Computed values

compound; space group; system; functional; cell parameter a [Å]; c [Å]; mean dopant–neighbour distance over the 3 closest atoms [Å]; relative variation of the volume per atom [%]
Al2 C2 Cr3 Ti1; P3m1, #156; Nb replacing Cr (site 3 of 3), 16.7% Nb-doped; GGA-PBEsol; 2.906; 12.99; 2.154; 4.206